## F7GeYb (P2_1, No. 4)
r²SCAN results
sizes of spin moments (with spin-orbit coupling, Yb): 0.89 μB
net spin moment (with spin-orbit coupling): 0.91 μB per formula unit

## Sc6FeBi2 (P-62m)
r²SCAN results
sizes of spin moments (with spin-orbit coupling, Fe): 2.41 μB
net spin moment (with spin-orbit coupling): 0.78 μB per formula unit

## HfMnSi (P4/nmm)
r²SCAN results
sizes of spin moments (with spin-orbit coupling, Mn): 2.46 μB

## PdPt3Rh4 (C2/m, No. 12)
r²SCAN results
sizes of spin moments (with spin-orbit coupling, Rh): 0.00 μB

## CuHgI6Tl2 (C2/m, No. 12)
r²SCAN+rVV10 results
sizes of spin moments (with spin-orbit coupling, Cu): 0.31 μB

## Cl4LiMnTl (P2_1/m, No. 11)
r²SCAN+U+rVV10 results
sizes of spin moments (with spin-orbit coupling, Mn): 4.44 μB

## FeIr2Mg (P4/mmm, No. 123)
r²SCAN results
sizes of spin moments (with spin-orbit coupling, Fe): 3.39 μB
sizes of spin moments (with spin-orbit coupling, Ir): 0.48 μB
net spin moment (with spin-orbit coupling): 4.25 μB per formula unit

## EuInPt4 (F-43m, No. 216)
r²SCAN results
sizes of spin moments (with spin-orbit coupling, Eu): 6.61 μB
net spin moment (with spin-orbit coupling): 6.53 μB per formula unit

## CuLiTe3U (P2_1/m, No. 11)
r²SCAN+rVV10 results
sizes of spin moments (with spin-orbit coupling, U): 2.08 μB

## CoCu2Pt4 (Cmmm, No. 65)
r²SCAN results
sizes of spin moments (with spin-orbit coupling, Co): 2.27 μB
net spin moment (with spin-orbit coupling): 2.88 μB per formula unit

## CoNbPt6 (C2/m, No. 12)
r²SCAN results
sizes of spin moments (with spin-orbit coupling, Co): 2.24 μB
net spin moment (with spin-orbit coupling): 2.47 μB per formula unit

## HgO6Ru2 (P-31m, No. 162)
r²SCAN results
sizes of spin moments (with spin-orbit coupling, Ru): 1.37 μB

## AcO6Sr2U (P2_1/c, No. 14)
r²SCAN+U results
sizes of spin moments (with spin-orbit coupling, U): 0.84 μB
net spin moment (with spin-orbit coupling): 0.95 μB per formula unit

## FeFrSe2 (C2/c, No. 15)
r²SCAN+rVV10 results
sizes of spin moments (with spin-orbit coupling, Fe): 3.36 μB

## Ga3Ir3Ni (Cmmm, No. 65)
r²SCAN results
sizes of spin moments (with spin-orbit coupling, Ni): 0.58 μB
net spin moment (with spin-orbit coupling): 0.80 μB per formula unit

## CuF8K2Pb (P-1, No. 2)
r²SCAN results
sizes of spin moments (with spin-orbit coupling, Cu): 0.73 μB
net spin moment (with spin-orbit coupling): 1.00 μB per formula unit